First-principles data

Calculations on ZrGeTe3Se (P21/m) with r²SCAN yield a ratio of the heaviest to the lightest hole mass within the layers of 51.0 and a hole mass in the lightest direction within the layers of 0.18 mₑ.